{"compound": "Fe3Si", "space_group": "Fm-3m", "method": "HSE06 hybrid DFT", "computed electronic band gap [eV]": 0.00, "experiment": "band gap 0 eV (metallic, no gap)"}
{"compound": "AgAlTe2", "space_group": "P-4m2", "method": "mBEEF", "ΔE_f [eV/atom]": -0.46}